Calculated properties

rev-vdW-DF2 predicts that SiHCH3* → CH3* + SiH* on W(110) has a transition-state C–Si bond length for the bond being broken of 2.32 Å, an imaginary frequency of the transition state (magnitude, rigid slab) of 309 1/cm, a Bader charge on the adsorbate in the transition state (net) of -0.40 e and a ZPE(TS) − ZPE(reactant state) of -0.03 eV.
ωB97M-V//ωB97X-D3(BJ) predicts that gaseous AsI (name: arsenic monoiodide) has a contribution of arsenic 4p atomic orbitals to the molecular orbital holding the excess electron in the relaxed anion of 91 %, a contribution of iodine 5p atomic orbitals to the molecular orbital holding the excess electron in the relaxed anion of 7 % and an excess-electron orbital RMS radius (optimised anion) of 1.9 Å.
HSE06 hybrid DFT predicts that t-phase Hf0.5Zr0.5O2 (P42/nmc) with 12.5% Al (cation-site basis) and 3.12% compensating O vacancies (O-site basis) (zero stress, one Hf14Zr14Al4O62 special quasirandom structure (SQS)) (remark: not checked against measurements; the tetragonal cell is distorted, and is tetragonal only on average) has a computed energy band gap (counting any defect levels) of 5.54 eV.
HSE06 on r2SCAN geometries predicts that sodium interstitial at an intrinsic-type stacking fault with (111) fault plane in boron nitride (space group F-43m) (defect charge of +1) (remark: not checked against measurements) has a minimum segregation energy over sites in the planar fault, for the side of the polar fault on which the defect has the lower energy, negative if bound to the fault of -1.979 eV.